Computed values

| Compound | Symmetry | Case | Functional | Remark | Result |
|---|---|---|---|---|---|
| α-Al₂O₃ | R3̄c | complex formed by a substitutional Si impurity at the Al site and interstitial H, charge 0, atom: Si with 1 H at 1.39 Å and 5 O at 1.75 to 1.95 Å, part of the defect | r²SCAN ΔSCF | such values missed their lab check; the frozen core may make Si's shifts 10 to 20% too large | Si 2p core-level shift with respect to Si_Al in the +1 charge state -1.87 eV; Si 2p BE shift due to initial-state effects, relative to the Si-on-Al defect at q = +1 -1.78 eV; final-state relaxation contribution to the Si 2p BE shift (reference: Si on the Al sublattice at charge +1) -0.09 eV |
| bare Rh(111) | - | surface Rh atom (bonded to 9 Rh, and to C and Mo of the adsorbate; 0.2 Å above the adsorbate-free surface's top heavy atom; one of 4 alike) beside reacted Mo(CO)6 (split into C4MoO4 (on Rh) and 2 × CO (on Rh)), coverage 1.01 per nm² | r²SCAN+rVV10 | other products may be lower | minimum bond distance r_min(Rh–Rh) 2.66 Å; max. Rh-Rh bond distance 2.81 Å; Rh–C bond length to the adsorbate 2.09 Å; Rh–Mo bond length to the adsorbate 3.13 Å |
| clean monoclinic HfO₂(1̄11) surface | - | F atom (bonded to 3 Hf of the surface) of reacted F2 (split into 2 × F (on Hf)), coverage 0.76 × 10¹⁴ cm⁻² | HSE06 ΔSCF on r²SCAN+rVV10 geometries | not checked against measurements; other products may be lower | BE(F 1s) − BE(F 1s, F bonded to F in F₂ gas) -7.54 eV |
| TiN(111), with a full layer of O in the places of the next N, after adsorbing 6.5 F per nm² | - | removal of one surface atom as TiF4(g), periodic surface cell, 0.93 nm² in area | RPBE//r²SCAN+rVV10 | not checked against measurements; a rebuilt layer, which a real surface needn't reach; an upper bound | E_removal (easiest site found, any ligands from the surface) -0.35 eV |
| amorphous InGaZnO4 (cooled at 3 K/ps) | - | O atom (bonded to 1 In and 2 Ga; to 2 In and 2 Ga without the defect; 3.16 Å from the defect) at an O vacancy holding two H (charge 0; as two H on metals; the missing O was bonded to 3 Ga; nearest metals Ga at 1.6 Å, Ga at 2.1 Å, Ga at 2.8 Å, Ga at 2.9 Å and Zn at 3.3 Å) | r2SCAN | such values missed their lab check; a learned potential made the glass; includes a lasting rearrangement of the glass | ¹⁷O quadrupolar coupling constant C_Q 3.68 MHz; EFG asymmetry parameter η 0.46 |
| bare W(110) | - | 2,2,6,6-tetramethyl-3,5-heptanedione (enol) adsorbed, 1.48 nm² cell | r²SCAN+rVV10 | - | closest approach of the molecule's O to any surface W atom 2.00 Å; closest approach of the molecule's C to any surface W atom 2.20 Å; max. Δd/d0 of the molecule's C-O bonds on adsorption 18 %; net charge of the adsorbed molecule by Bader charge analysis -1.43 e |
| reaction Ir(CH2CHCH2)3(g) + 21 O3(g) → Ir(s) + 9 CO2(g) + 9/2 H2(g) + 21 O2(g) + 3 H2O(g) | - | - | ωB97M(2) with measured sublimation enthalpies | the same calculation in ωB97M-V missed its lab check | heat of reaction at 298 K (ΔH) -84.13 eV |
| amorphous In-Ga-Zn oxide (In:Ga:Zn = 4:2:3) | - | O atom (bonded to 2 Ga and 1 Zn; to 1 In, 2 Ga and 1 Zn without the defect; 3.84 Å from the defect) at an O vacancy (charge +2; the missing O was bonded to 2 In, 1 Ga and 1 Zn; nearest metals Zn at 2.0 Å, In at 2.3 Å, In at 2.4 Å, Ga at 2.5 Å and Ga at 2.7 Å) | r2SCAN | such values missed their lab check; a learned potential made the glass; the sign means little, as η is near 1 | ¹⁷O quadrupolar coupling constant C_Q -3.37 MHz; EFG asymmetry parameter η 0.98 |
| CH₃CHCHC/TiSi(210) adsorption system (Si-terminated surface, crystal axes chosen so that b < c < a) | - | - | rev-vdW-DF2 | - | Bader charge on the adsorbate (net) -1.43 e; work function shift on adsorption at 1 adsorbate per 0.97 nm² -0.28 eV; highest-frequency harmonic mode of the adsorbate 3013 1/cm |
| Zr-doped 180° (010) domain wall (Zr on the Hf site) in the polar orthorhombic Pca2_1 phase of Hf₀.₅Zr₀.₅O₂ | - | with the tetragonal pattern kept and the polar layers in register, cations ordered in planes that alternate along c, at -2% biaxial strain across the polar axis, charge 0, defect at (0, 0, 0) of the non-polar parent's cell, one defect per 53 Å² of wall | LDA on r²SCAN+rVV10 geometries | not checked against measurements | defect–domain-wall binding energy (positive = attractive) 0.080 eV; abs(E_domain 1 − E_domain 2) of the defect 0.005 eV |
| β-Ga₂O₃ | - | complex formed by a substitutional C impurity at the O site and an O monovacancy, charge +1, spin 1/2, on the O site with 3 Ga at a mean 1.91 Å and the O site with 4 Ga at a mean 2.01 Å, about Cs symmetry, nucleus: Ga with 4 O at 1.79 to 2.04 Å, part of the defect, 4.96 Å from the atom with the most spin | HSE06 | this charge is never the stable one; the isotropic part lacks core polarization | gallium-69 hyperfine parameter along the principal axis of weakest coupling -0.05 MHz; ⁶⁹Ga principal hyperfine coupling constant (second largest in magnitude) -0.07 MHz; largest-magnitude principal value of the ⁶⁹Ga hyperfine tensor 0.36 MHz |
| Mo/Ta₂N/Mo trilayer of bcc Mo(110) and approximately 10 Å of Ta₂N quenched from the melt | - | 3 small samples computed, value for the lowest in energy, bottom layer written first and top layer last, close-packed atomic rows parallel | r2SCAN | a learned potential made the glass; the film has reacted with the leads | areal Bader charge density of the bottom Mo 0.8 e/nm²; σ_Bader(Ta₂N) -2.9 e/nm²; net Bader charge of the upper Mo normalised to interface area 2.1 e/nm² |
| CoCp(CO)2 adsorbed on β-Si3N4(0001) with 6.0 NH2 and 6.0 NH per nm² | - | coverage 0.67 × 10¹⁴ cm⁻², molecular state | r²SCAN+rVV10 | - | closest-contact distance between adsorbate Co and surface H atoms not bonded to each other 3.14 Å; largest adsorption-induced change in Co-C bond length 0.024 Å; largest adsorption-induced change in C-C bond length 0.015 Å |
| Si | - | interstitial Y, charge +1, spin 1, about C3v symmetry, nucleus: Si with 4 Si at 2.31 to 2.35 Å, 4.87 Å from the atom with the most spin, mean of 3 alike | r²SCAN on HSE06 geometries | the ground state is unsure | N↑ − N↓ in the atom's Voronoi cell 0.005 electrons |
| elementary step 1,3-cyclohexadiene* → cyclo[CCHCH₂CH₂CHCH]* + H* over Co(0001) | - | chd: 1,3-cyclohexadiene | harmonic transition-state theory on r²SCAN+rVV10//rev-vdW-DF2 | the same calculation in rev-vdW-DF2 missed its lab check on barriers | base-10 logarithm of the forward reaction rate constant in s⁻¹ at 200 °C 6.5; base-10 logarithm of the forward reaction rate constant in s⁻¹ at 300 °C 7.7; base-10 logarithm of the forward reaction rate constant in s⁻¹ at 400 °C 8.5; log10 kb (s⁻¹ per site, unit coverages) at 300 °C 9.2; log10 of the reaction probability per incident gas molecule at 300 °C 0.0 |
| low-cristobalite SiO₂(101) (single-silanol coverage: 4.9 nm⁻²) | - | band of the antisymmetric C-H stretch of CH3 bonded to N (the higher in wavenumber of 2 such; 2 modes per cell) at the reacting site after the step O-H* + SiMe2(NMe2)2 → O-SiMe2(NMe2)* + HNMe2, computational cell 1.6 nm² in area | r²SCAN+rVV10 | such values missed their lab check in r2SCAN+rVV10; the product may have lower forms | intensity-weighted centroid of the harmonic frequencies 3111 1/cm; band position with Morse anharmonic correction 2985 1/cm; ω_harm (D in place of H) 2305 1/cm |
| saddle point for the gas-phase GeCl₄ + CH₃OH → GeCl₃OCH₃ + HCl protonolysis reaction | - | singlet PES | ωB97X-D3(BJ) | - | interatomic distance R(H-Cl) of the incipient bond 1.62 Å; H–Cl Mayer bond order (forming bond) 0.46 |
| ZrO2 | Pca21 | Ag on Zr's site | DD-RSH-CAM | - | zero-phonon line for electron capture in charge state -2 3.36 eV; structural relaxation energy after a defect of charge -2 captures an electron 1.18 eV; average vibrational quantum for electron capture by a centre of charge -2 66 meV; S (Huang–Rhys, lower bound) for e⁻ capture at q = -2 17.8; classical barrier for electron capture by multiphonon emission at a center of charge -2 1.00 eV; peak emission energy Eem for electron capture at charge -2 (if radiative) 2.18 eV |
| loss of H⁺ from the neutral complex [MoO₂(C₃H₃O₄)(OH)(H₂O)] to give [MoO₂(C₃H₂O₄)(OH)(H₂O)]⁻ in water | - | ligand, in any protonation state: malonate | PBE0-D3(BJ)/SMD//B3LYP-D4 with 12 explicit outer waters | the same calculation in ωB97M-V/SMD missed its lab check; the method's mean absolute error on like measurements is 2.2 log units | dissociation constant (pKa, 25 °C) 0.4 |
| SiI₃N(C(CH₃)(NCH₃))(CH₃)* → SiI₂N(C(CH₃)(NCH₃))(CH₃)* + I* on the Si-terminated IrSi(011) surface (b < a < c) | - | - | optB88-vdW//rev-vdW-DF2 | not checked against measurements; a lower, chelated state may have been missed | energy of reaction with all species adsorbed separately -2.27 eV |
| amorphous Si2N2O with 1.7 NH2, 3.4 OH and 3.4 NH per nm² | - | tricarbonyl(trimethylenemethane)ruthenium adsorbed, 1.18 nm² cell | optB88-vdW//r²SCAN+rVV10 | not checked against measurements; one patch of a glass that a learned potential made; the slab has a lower form | adsorption energy for molecular (undissociated) adsorption, negative if favorable -0.86 eV |
| polar orthorhombic (Pca21) ZrO2 with La on 6.25% of the cation sites and compensating vacancies on 1.56% of the O sites | - | (111) film at 0% biaxial strain, one quasi-random Zr30La2O63 cell, single domain, axis 1 the long one and 3 along the polarization as counted from fluorite | r²SCAN+rVV10 | not checked against measurements | elastic stiffness coefficient c11 (Voigt notation) 340 GPa; elastic stiffness coefficient c22 (Voigt notation) 352 GPa; elastic stiffness coefficient c33 (Voigt notation) 353 GPa; elastic stiffness coefficient c23 (Voigt notation) 120 GPa; elastic stiffness coefficient c13 (Voigt notation) 106 GPa; elastic stiffness coefficient c12 (Voigt notation) 133 GPa |
| amorphous gallium-zinc oxide (1:1 Ga:Zn) | - | Zn atom (with a share of the trapped electrons; neighbours O at 1.93, 1.97 and 2.10 Å; nearest metal Zn at 2.44 Å; 2.42 Å from the defect) at interstitial H (charge -1; as a hydroxyl; nearest metals Ga at 2.4 Å, Zn at 2.4 Å, Zn at 2.7 Å, Zn at 3.1 Å and Zn at 3.2 Å) | LAK on r²SCAN geometries | such values missed their lab check; a learned potential made the glass; metals trap two of the electrons, and in HSE06 such forms are almost never as stable as charge +1; includes a lasting rearrangement of the glass | ⁶⁷Zn NMR quadrupolar coupling parameter C_Q 14.3 MHz; EFG asymmetry parameter η 0.34 |
| amorphous gallium-zinc oxide (1:5 Ga:Zn) | - | O atom (bonded to 4 Zn at 1.95 to 2.02 Å) (the higher in coupling of 2 such), defect-free, melt-quenched sample 1 | r²SCAN with semicore states | such values missed their lab check; a learned potential made the glass | ¹⁷O quadrupolar coupling constant C_Q 1.83 MHz |